| formula | space group | system | theory | calculated E_gap [eV] |
|---|---|---|---|---|
| CsRbLi2Hg2Se4 | Cmm2 | on the lattice of CsRbLi2Hg2Te4 | vdW-DF3-opt2 | 1.6 |
| K2CuF2Br2 | C2/m | - | GW (G₀W₀@r2SCAN) | 3.6 |
| MgYCuGa intermetallic | F-43m | - | HSE06 hybrid DFT | 0.0 |
| VCo3 | Pm-3m | - | AM05+SOC | 0.0 |